At the r²SCAN level, sodium hexafluoroscandate in Fm-3m, No. 225 shows an optical permittivity ε_opt of 1.93.
At the r²SCAN level, Rb3TbF6 in I4/m, No. 87 shows an optical permittivity ε_opt of 2.01, a lowest optical phonon frequency ω_opt(Γ) of -59 cm^-1 and a highest phonon frequency at Γ with the non-analytical term correction of 481 cm^-1.
According to r²SCAN, potassium tetraselenotungstate in Pnma, No. 62 has an optical permittivity ε_opt of 5.02.
According to r²SCAN, Cs2HfCl4F2 in C2/m, No. 12 has an optical permittivity ε_opt of 2.54.